ωB97M-V without VV10//ωB97X-D3(BJ) gives gaseous ZnMe(dmae) (name: (2-dimethylaminoethoxo)(methyl)zinc) (remark: not checked against measurements) a mean static electronic polarisability of 14.7 Å³.
r2SCAN on HSE06 geometries predicts that a complex of platinum on a lattice site and arsenic on a lattice site in diamond cubic Si (charge -1, spin 1, about C3v symmetry, nucleus: Pt with 3 Si at 2.31 Å and 1 As at 2.42 Å, part of the defect and with the most spin) (remark: transition-metal guests' couplings missed their lab check; the ground state is unsure; sensitive to the k-mesh; much of the isotropic part may be the PAW potential's error; the orbital term is left out, and may be large; in a test radical the isotropic part was over 25% off the all-electron value) has an A_iso(¹⁹⁵Pt) of -376 MHz.
transition-state theory on optB88-vdW//r2SCAN+rVV10 predicts that bis(ethylcyclopentadienyl)ruthenium adsorbed on a full inhibitor layer of benzenethiol (bound by PhSH → C6H5S* + ½ H2; 5.4 per nm²), less one molecule per cell, on bare (111) face of copper (in-plane cell area 1.48 nm², pressure of the gas 10 Pa) (remark: not checked against measurements; with estimated vibrations) has a lg θ_eq for molecular adsorption at 250 °C, with no reactions considered of -8.0.
ωB97M-V/SMD//B3LYP-D4 predicts that the second intermediate in the aqueous cleavage of the Si-O bond of Si(OH)2-O in the ring Si(OH)2O(Si(OH)2O) (a cluster model of strained SiO2) by HF with H3O⁺ (3 further explicit waters, etchant at 1 mol/L, its parts already together, associative path; at this point: adduct) has a Wiberg bond index of the Si–O bond to the leaving group of 0.46, an intrinsic atomic orbital (IAO) charge on the Si center of 1.95 e, a q_IAO(leaving O) of -1.01 e and a Si-F WBO (newly formed bond) of 0.55.
r2SCAN + Landauer transport gives the Al-rich antiphase boundary on (1 0 0) with displacement vector 1/2[1 -1 1] in CsCl-type RhAl (remark: this method missed its lab check on pure metals' clean boundaries) a Sharvin-corrected specific resistance of 1.17 fΩ m², a 1 − T̄ (T̄ = mean electron transmission probability) of 35.5 % and a Landauer conductance per unit area of 0.3030 ×10¹⁵ S/m².
ωB97M-V/C-PCM//B3LYP-D4 with no outer waters gives the complexation reaction [MoO₂(H₃SiO₄)(OH)(H₂O)₂] + H₄SiO₄ ⇌ [MoO₂(H₃SiO₄)₂(H₂O)₂] + H₂O in aqueous medium (ligand, in any protonation state: silicate) (remark: not checked against measurements, and ωB97M-V/SMD's mean absolute error on binding constants is 8.1 log units) a logarithmic equilibrium constant log K at 25 °C of 1.2.
r2SCAN-D4//ωB97X-D3(BJ) gives the gas-phase dissociative ionization e⁻ + SiH3(OtBu) → SiH2(OtBu)⁺ + H + 2 e⁻ (remark: not checked against measurements) a minimum energy thermochemically required for the reaction at 0 K of 10.49 eV.
r2SCAN gives a suspended (110)-oriented film, 2.32 nm in thickness, of intermetallic RuAl [Pm-3m] (thickness of 11 atomic planes) (remark: this method missed its lab check on elements' work functions; magnetic here, unlike the bulk, perhaps spuriously) a work function Φ of 4.79 eV.